DFT results

Calculations on the (110) facet of NbO (space group Pm3̄m) (film thickness 10.9 Å) with PBEsol yield an avg. NN distance rNN of 2.059 angstrom, a slab thickness between the outermost nuclei of 8.943 angstrom and a min. internuclear distance of 2.020 angstrom.
With PBE, we obtain for the (0001) facet of ordered W₀.₂₅Mo₀.₇₅ (space group R3̄m) (film thickness 4.6 Å) an avg. NN distance rNN of 2.476 angstrom, a slab thickness between the outermost nuclei of 3.152 angstrom and a min. internuclear distance of 2.412 angstrom.
With PBE, we obtain for the (112̄0) facet of WC-type NbN (film thickness 10.4 Å) an avg. NN distance rNN of 2.171 angstrom, a slab thickness between the outermost nuclei of 8.688 angstrom and a min. internuclear distance of 2.058 angstrom.
Calculations on the (112̄0) facet of Ce₂NiSi₃ (space group P6̄m2) (film thickness 8.1 Å) with PBEsol yield an avg. NN distance rNN of 2.483 angstrom, a slab thickness between the outermost nuclei of 6.215 angstrom and a min. internuclear distance of 2.279 angstrom.
With PBEsol, we obtain for the (11-20) surface of CdZnO2 (space group P3m1) (5.1 Å film) an avg. NN distance rNN of 1.950 angstrom, a slab thickness between the outermost nuclei of 3.604 angstrom and a min. internuclear distance of 1.853 angstrom.
Calculations on the (110) facet of RhCuAl₂ (space group P4/mmm) (film thickness 8.4 Å) with PBEsol yield an avg. NN distance rNN of 2.533 angstrom, a slab thickness between the outermost nuclei of 6.454 angstrom and a min. internuclear distance of 2.471 angstrom.
With PBEsol, we obtain for the (100) surface of HfZrO4 (space group P21) (5.0 Å film) an avg. NN distance rNN of 1.999 angstrom, a slab thickness between the outermost nuclei of 4.190 angstrom and a min. internuclear distance of 1.945 angstrom.
Calculations on the (010) surface of Zn2SSe (space group Pmc21) (13.4 Å film) with PBEsol yield an avg. NN distance rNN of 2.339 angstrom, a slab thickness between the outermost nuclei of 11.61 angstrom and a min. internuclear distance of 2.304 angstrom.
Calculations on the (112̄0) facet of InScO₃ (space group P3m1) (film thickness 10.1 Å) with r2SCAN yield an avg. NN distance rNN of 2.060 angstrom, a slab thickness between the outermost nuclei of 8.784 angstrom and a min. internuclear distance of 1.901 angstrom.
Calculations on the (110) facet of PtInGa (space group F4̄3m) (film thickness 6.5 Å) with PBEsol yield an avg. NN distance rNN of 2.616 angstrom, a slab thickness between the outermost nuclei of 4.792 angstrom and a min. internuclear distance of 2.529 angstrom.
With PBE+D3(BJ), we obtain for a nanosheet of HfSTe (space group P6₃mc) (N = 4 layers) an avg. NN distance rNN of 2.664 angstrom, a thickness between the outermost atoms of 22.91 angstrom and an avg. interlayer spacing of 6.500 angstrom.
With r2SCAN+D3(BJ), we obtain for a nanosheet of ordered GaTe₀.₅Se₀.₅ (space group R3m) (N = 3 layers) an avg. NN distance rNN of 2.496 angstrom, a thickness between the outermost atoms of 21.26 angstrom and an avg. interlayer spacing of 8.215 angstrom.
With PBE, we obtain for the (11-20) surface of RuPdSi4 (space group R-3m) (8.1 Å film) an avg. NN distance rNN of 2.430 angstrom, a slab thickness between the outermost nuclei of 6.285 angstrom and a min. internuclear distance of 2.358 angstrom.
With PBE, we obtain for the (100) facet of TlGaSeTe (space group P4/mbm) (film thickness 8.5 Å) an avg. NN distance rNN of 2.717 angstrom, a slab thickness between the outermost nuclei of 7.180 angstrom and a min. internuclear distance of 2.432 angstrom.
Calculations on the (112̄0) facet of TiMoC (space group P3m1) (film thickness 7.5 Å) with PBEsol yield an avg. NN distance rNN of 2.044 angstrom, a slab thickness between the outermost nuclei of 5.919 angstrom and a min. internuclear distance of 1.985 angstrom.
With PBEsol, we obtain for the (112̄0) facet of AgCuAl₃ (space group P3m1) (film thickness 4.2 Å) an avg. NN distance rNN of 2.551 angstrom, a slab thickness between the outermost nuclei of 2.464 angstrom and a min. internuclear distance of 2.516 angstrom.
Calculations on the (110) facet of PtAgCu₂ (space group Pmm2) (film thickness 6.6 Å) with r2SCAN yield an avg. NN distance rNN of 2.589 angstrom, a slab thickness between the outermost nuclei of 4.754 angstrom and a min. internuclear distance of 2.558 angstrom.
Calculations on the (100) facet of In₃P₂Sb (space group I4̄m2) (film thickness 6.5 Å) with PBEsol yield an avg. NN distance rNN of 2.594 angstrom, a slab thickness between the outermost nuclei of 5.181 angstrom and a min. internuclear distance of 2.541 angstrom.
With PBE, we obtain for the (10-10) surface of 4H-ZnS (space group P63mc) (10.0 Å film) an avg. NN distance rNN of 2.281 angstrom, a slab thickness between the outermost nuclei of 9.318 angstrom and a min. internuclear distance of 2.188 angstrom.
Calculations on the (100) facet of Cd₂ZnTe₃ (space group I4̄m2) (film thickness 4.6 Å) with PBE yield an avg. NN distance rNN of 2.703 angstrom, a slab thickness between the outermost nuclei of 2.815 angstrom and a min. internuclear distance of 2.597 angstrom.
Calculations on the (010) facet of ordered In₀.₅Ga₀.₂₅Al₀.₂₅As (space group Cm) (film thickness 10.5 Å) with PBE yield an avg. NN distance rNN of 2.525 angstrom, a slab thickness between the outermost nuclei of 9.076 angstrom and a min. internuclear distance of 2.452 angstrom.
Calculations on the (010) facet of CoNiGeSi (space group Pmc2₁) (film thickness 5.9 Å) with PBE yield an avg. NN distance rNN of 2.268 angstrom, a slab thickness between the outermost nuclei of 4.556 angstrom and a min. internuclear distance of 2.231 angstrom.
With PBEsol, we obtain for the (112̄0) facet of Cd₃Se₂Te (space group P3m1) (film thickness 8.8 Å) an avg. NN distance rNN of 2.625 angstrom, a slab thickness between the outermost nuclei of 7.516 angstrom and a min. internuclear distance of 2.582 angstrom.
Calculations on the (112̄0) facet of AlBiO₃ (space group R3̄) (film thickness 5.0 Å) with PBEsol yield an avg. NN distance rNN of 1.901 angstrom, a slab thickness between the outermost nuclei of 4.294 angstrom and a min. internuclear distance of 1.754 angstrom.
With PBEsol, we obtain for the (010) facet of ordered Hg₀.₂₅Zn₀.₇₅S (space group Cm) (film thickness 9.6 Å) an avg. NN distance rNN of 2.310 angstrom, a slab thickness between the outermost nuclei of 8.386 angstrom and a min. internuclear distance of 2.237 angstrom.
Calculations on the (100) facet of ordered SrZr₀.₅Ti₀.₅O₃ (space group I4/m) (film thickness 8.4 Å) with PBEsol yield an avg. NN distance rNN of 2.038 angstrom, a slab thickness between the outermost nuclei of 7.617 angstrom and a min. internuclear distance of 1.757 angstrom.
Calculations on the (010) facet of Hf₃Zr₃SiC₂N₃ (space group Cm) (film thickness 15.0 Å) with PBEsol yield an avg. NN distance rNN of 2.207 angstrom, a slab thickness between the outermost nuclei of 13.39 angstrom and a min. internuclear distance of 2.108 angstrom.
With PBE, we obtain for the (010) surface of HfZr2CN2 (space group Immm) (4.6 Å film) an avg. NN distance rNN of 2.217 angstrom, a slab thickness between the outermost nuclei of 2.380 angstrom and a min. internuclear distance of 2.209 angstrom.
Calculations on the (112̄0) facet of AgGaNBr (space group R3m) (film thickness 10.0 Å) with PBEsol yield an avg. NN distance rNN of 2.090 angstrom, a slab thickness between the outermost nuclei of 11.76 angstrom and a min. internuclear distance of 1.851 angstrom.
With PBE, we obtain for the (010) surface of Ba6SiGeI4 (space group Fdd2) (7.1 Å film) an avg. NN distance rNN of 3.289 angstrom, a slab thickness between the outermost nuclei of 3.907 angstrom and a min. internuclear distance of 3.087 angstrom.
With PBEsol, we obtain for the (10-10) surface of Hf2TiC3 (space group P-3m1) (8.3 Å film) an avg. NN distance rNN of 2.123 angstrom, a slab thickness between the outermost nuclei of 7.065 angstrom and a min. internuclear distance of 2.024 angstrom.
With PBEsol, we obtain for the (110) facet of FePt₂Ni (space group Pmmm) (film thickness 8.6 Å) an avg. NN distance rNN of 2.582 angstrom, a slab thickness between the outermost nuclei of 6.421 angstrom and a min. internuclear distance of 2.563 angstrom.